Simulation summary

V3B2 [#127], (101) slab, thickness t = 7.9 Å by r2SCAN meta-GGA => surface energy σ 4.05 J/m2
WH [P-3m1] by r2SCAN+SOC => density of states within about 0.4 eV of the Fermi energy 0.338 states/eV per atom
Zn6SSe2Te3 [#8], neutral S_Te center (site 2 of 3), 24-atom supercell by PBEsol+D3 => calculated largest energy gap near the Fermi level 0.420 eV, calculated E_gap (HOMO-LUMO) 0.420 eV
Pd5SnSi [#123], neutral V_Pd center (12-fold site), 28-atom simulation cell, with respect to the elemental phases by HSE06 hybrid DFT (remark: doubtful: it includes the strain energy of another functional's geometry) => formation energy 1.59 eV